Calculated properties

| crystal | symmetry | system | experiment | method | enthalpy of formation [eV per atom] |
|---|---|---|---|---|---|
| LaMgAg | P$\bar{6}$2m, No. 189 | - | - | r2SCAN | -0.27 |
| CaPt | Pm-3m | - | - | r2SCAN | -0.93 |
| Gd$_{2}$AsO$_{5}$ | P$\bar{1}$, No. 2 | - | - | r2SCAN | -2.84 |
| Ba3SrNb2O9 | P63/m | - | - | r2SCAN | -3.19 |
| SrMg$_{2}$P$_{2}$ | P$\bar{3}$m1, No. 164 | - | - | r2SCAN | -1.16 |
| ScTi3As2 | I4mm | - | - | r2SCAN | -1.02 |
| Ga$_{4}$SnSb$_{2}$Te | I$\bar{4}$2m, No. 121 | - | - | r2SCAN+rVV10 | -0.18 |
| Ba$_{7}$Pt$_{5}$ | C2/m, No. 12 | - | - | r2SCAN | -0.77 |
| Mg$_{3}$Ni$_{2}$Hg$_{2}$ | Cmmm, No. 65 | - | - | r2SCAN+rVV10 | -0.10 |
| LaPtAl4 | Cmcm | - | - | r2SCAN | -0.79 |
| GeV3O9 | C2/c | - | - | r2SCANh | -2.33 |
| InAl$_{2}$P$_{3}$ | Cc, No. 9 | - | - | r2SCAN+rVV10 | -0.60 |
| HgP | Pa-3 | - | - | r2SCAN | 0.07 |
| KZn4P3 | R-3m | - | - | r2SCAN+rVV10 | -0.40 |
| TiMoAl$_{6}$ | P4/mmm, No. 123 | - | - | r2SCAN | -0.40 |
| SrSn$_{3}$O$_{4}$ | P$\bar{6}$2c, No. 190 | - | - | HSE06 | -1.66 |
| CuP$_{3}$O$_{9}$ | P2$_{1}$2$_{1}$2$_{1}$, No. 19 | - | - | r2SCAN+U | -1.98 |
| Lu$_{3}$TaO$_{7}$ | C222$_{1}$, No. 20 | - | - | r2SCAN | -3.66 |
| Ti2TaC3 | P-3m1 | - | - | r2SCAN | -0.93 |
| BaAu$_{3}$Bi$_{3}$ | Pmmn, No. 59 | - | - | PBEsol | -0.36 |
| Sr$_{2}$SbBr | R$\bar{3}$m, No. 166 | - | - | r2SCAN+rVV10 | -1.70 |
| MoZn$_{3}$ | Pm$\bar{3}$m, No. 221 | - | - | r2SCAN | -0.08 |
| Ca$_{2}$GaSn | Amm2, No. 38 | - | - | r2SCAN | -0.69 |
| YMgGa | P-62m | - | - | r2SCAN | -0.58 |
| ZnAlAsSe | R3m | - | - | r2SCAN+rVV10 | -0.72 |
| MnFe$_{14}$Al | Cmmm, No. 65 | - | - | r2SCAN | -0.01 |
| rocksalt SnTe | Fm$\bar{3}$m, No. 225 | - | formation enthalpy -61 kJ/mol (cubic) | r2SCAN+rVV10 | -0.28 |
| Hg$_{2}$Sn$_{2}$Sb$_{3}$P | C2, No. 5 | - | - | r2SCAN+rVV10 | 0.04 |
| Pt2SnBi3 | Pm | - | - | r2SCAN+rVV10 | -0.32 |
| NdNiGa$_{2}$ | Cmmm, No. 65 | - | - | r2SCAN+rVV10 | -0.69 |
| Ti2Cr2C3 | R-3m | no spin | - | r2SCAN | -0.46 |
| Zr$_{3}$MoRuGa | P3m1, No. 156 | - | - | r2SCAN | -0.44 |